optB86b-vdW gives GaS, 4 layers, AbbA CaaC BccB CbbC stacking order (sites labeled bottom to top, uppercase for anions and lowercase for cations) (remark: not checked against measurements) a mean electrostatic potential at layer 2's atoms minus layer 1's (from the bottom) of 21.6 mV, a mean electrostatic potential at layer 3's atoms minus layer 2's (from the bottom) of 16.1 mV and a mean electrostatic potential at layer 4's atoms minus layer 3's (from the bottom) of -6.8 mV.

rev-vdW-DF2 predicts that a WS₂ 6-layer with stacking sequence AbA/BcB/CaC/BcB/CaC/BcB (sites labeled bottom to top, uppercase for anions and lowercase for cations) (remark: not checked against measurements) has a mean electrostatic potential at layer 2's atoms minus layer 1's (from the bottom) of -52.2 mV, a mean electrostatic potential at layer 3's atoms minus layer 2's (from the bottom) of -60.1 mV, a mean electrostatic potential at layer 4's atoms minus layer 3's (from the bottom) of 59.8 mV, a mean electrostatic potential at layer 5's atoms minus layer 4's (from the bottom) of -59.9 mV and a mean electrostatic potential at layer 6's atoms minus layer 5's (from the bottom) of 51.4 mV.